Simulation summary

C18H6Br2N2O2 (space group P21/c)
functional: r²SCAN+rVV10
atomic volume: 12 Å³ per atom

hexagonal YScMg6 (space group P-6m2, no. 187)
functional: r2SCAN
atomic volume: 24 Å³ per atom

cubic Rb2KIrO6 (space group Fm-3m, no. 225)
functional: r2SCAN
atomic volume: 17 Å³ per atom

Ce2USe5 (space group Pnma)
functional: r²SCAN+rVV10
atomic volume: 26 Å³ per atom

Sc5Rh6Zn (space group Immm)
functional: r2SCAN
atomic volume: 16 Å³ per atom

monoclinic Sr4Sn2Bi5 (space group P2/m, no. 10)
functional: r²SCAN+rVV10
atomic volume: 34 Å³ per atom

orthorhombic Ca3In2Ga3 (space group Cmcm, no. 63)
functional: r2SCAN
atomic volume: 25 Å³ per atom

tetragonal Hf2ZrRh (space group P4/mmm, no. 123)
functional: r2SCAN
atomic volume: 20 Å³ per atom